Computed values

[r2SCAN+rVV10] initially bare Si(100), with buckled dimers (p(2×2)), after adsorbing 6.8 HBr per nm², 1.18 nm² cell (remark: a rebuilt layer, which a real surface needn't reach; this method missed its lab check on level shifts): highest occupied level of the slab's upper half (relative to vacuum) = -5.95 eV, lowest unoccupied level of the slab's upper half (relative to vacuum) = -4.33 eV
[HSE06//r2SCAN+rVV10] initially bare GaAs(110), after adsorbing 4.4 H per nm², 1.35 nm² cell (remark: r2SCAN+rVV10 missed its lab check on level shifts): highest occupied level of the slab's upper half (relative to vacuum) = -5.22 eV, lowest unoccupied level of the slab's upper half (relative to vacuum) = -3.40 eV
[r2SCAN+rVV10] TiO₂-terminated tetragonal SrTiO₃(001), initially clean, with 2.5 HF nm⁻² adsorbed, 1.21 nm² surface cell (remark: a rebuilt layer, which a real surface needn't reach): highest occupied level of the slab's upper half (relative to vacuum) = -6.82 eV, lowest unoccupied level of the slab's upper half (relative to vacuum) = -4.46 eV
[r2SCAN+rVV10] β-Si₃N₄(0001) (6.0 OH nm⁻², 6.0 NH nm⁻²) covered with 4.0 nm⁻² of adsorbed HF, 1.50 nm² surface cell (remark: a rebuilt layer, which a real surface needn't reach; the starting surface has a lower form): highest occupied level of the slab's upper half (relative to vacuum) = -5.99 eV, lowest unoccupied level of the slab's upper half (relative to vacuum) = -1.07 eV